{"formula": "gas-phase reaction InH2 → InH + H", "xc": "PBE0-D3(BJ)", "length of the In-H bond to the dissociating ligand before dissociation [Å]": 1.758, "summed Wiberg-Mayer bond order to the departing ligand": 0.94, "relaxed bond force constant k_relaxed for the bond that dissociates [N/m]": 160, "Bader fragment charge of the leaving ligand before dissociation [e]": -0.36, "electronic bond dissociation energy without fragment relaxation [kJ/mol]": 157}